DFT-PBE predicts that RbKBrI (space group P4/mmm) (+2.4% biaxial strain in the (001) plane) has a harmonic average of the effective mass of holes over crystal directions of 1.376 m0, a total energy per atom referenced to zero strain of 4.070 meV atom⁻¹ and a ⟨σ_∥⟩ (tension positive) of 0.579 GPa.

DFT-PBE predicts that LiNbO3 (space group C2/m) (+0.8% uniaxial strain along [100]) has a harmonic average of the effective mass of holes over crystal directions of 1.514 m0.

r2SCAN+D3(BJ) predicts that monoclinic Ge₃Si₃N₈ (space group Cc, no. 9) (under an applied pressure of 10 GPa) (remark: doubtful) has a harmonic average of the effective mass of holes over crystal directions of 1.371 m0.

DFT-PBEsol predicts that Sr2TiZrO6 (space group P4/mmm) (remark: doubtful) has a harmonic average of the effective mass of holes over crystal directions of 1.255 m0.

DFT-PBEsol gives hexagonal Sc₂InGaO₆ (space group P6̄m2, no. 187) a harmonic average of the effective mass of holes over crystal directions of 1.183 m0.

PBE+D3(BJ) predicts that Hf2TiSnS8 (space group Cm) (-3% biaxial strain in the (100) plane) has a harmonic average of the effective mass of holes over crystal directions of 0.401 m0, a total energy per atom referenced to zero strain of 20.94 meV atom⁻¹ and a ⟨σ_∥⟩ (tension positive) of -5.432 GPa.

DFT (LDA) predicts that monoclinic LaP₃O₈ (space group Cm, no. 8) has a harmonic average of the effective mass of holes over crystal directions of 1.700 m0.

DFT-PBEsol gives orthorhombic CaZn₂S₂Se (space group Imm2, no. 44) (remark: doubtful) a harmonic average of the effective mass of holes over crystal directions of 0.773 m0.

DFT-PBEsol predicts that Mg3SiGe2N6 (space group P31c) has a harmonic average of the effective mass of holes over crystal directions of 0.884 m0 and a configurational energy relative to the ordered P31m structure containing 67% unlike pairs of 2.249 meV atom⁻¹.

DFT-PBEsol gives 51R-silicon carbide (+2% equibiaxial strain in (0001), other strain components zero) a harmonic average of the effective mass of holes over crystal directions of 0.523 m0, a total energy per atom referenced to zero strain of 14.63 meV atom⁻¹ and a ⟨σ_∥⟩ (tension positive) of 11.15 GPa. Experimentally, unstrained SiC (alpha, wurtzite, P63mc) has a hole mass of 1 m_e (300 K).

mBJ gives tetragonal GeSc₂Se₂Te₂ (space group I4̄m2, no. 119) a harmonic average of the effective mass of holes over crystal directions of 0.230 m0.

AM05 gives orthorhombic MgGaAlO₄ (space group Imma, no. 74) ((001)-plane biaxial strain: +3%) a harmonic average of the effective mass of holes over crystal directions of 1.520 m0.